Simulation summary

| Crystal | Symmetry | System | Theory | Electron effective mass m* [m₀] |
|---|---|---|---|---|
| BiOF | R-3m | +3% shear strain between [1-100] and [0001] | r2SCAN+D4 | 0.53 |